DFT (r2SCAN) predicts that a pair made of magnesium replacing silicon and an oxygen vacancy defect in low quartz (SiO₂) (charge state -2) (remark: the vacancy's electrons may be shared out unevenly) has a Bader effective charge of an individual Si atom at a distance of 2.0 Å from the defect center of 1.74 e, a Bader effective charge of an individual O atom at a distance of 2.2 Å from the defect center of -1.59 e, a q_Bader(O) averaged over 2 atoms 2.3 Å from the defect center of -1.59 e, a Bader effective charge of an individual O atom at a distance of 3.0 Å from the defect center of -1.62 e, a Bader effective charge of an individual O atom at a distance of 3.2 Å from the defect center of -1.63 e and a Bader effective charge of an individual Si atom at a distance of 3.3 Å from the defect center of 3.21 e.